Computed values

4H-SiC (P63mc), Pd on Si's site, 4H polytype, hexagonal (h) Si site, charge -1, 3 unpaired electrons, no free-carrier scattering, 1e20 defects/cm³, 300 K, relaxation-time approximation | r2SCAN + T-matrix and Boltzmann transport (remark: this method missed its lab check on dopants that give free carriers; the defect's scattering is probably a little low; leaves out scattering by the defect's spin or reorientation) | frequency up to which the spectral thermal conductivity integrates to 50% of κ_lat 2.6 THz | phonon MFP Λ at κ_cum/κ_L = 50% 1000 nm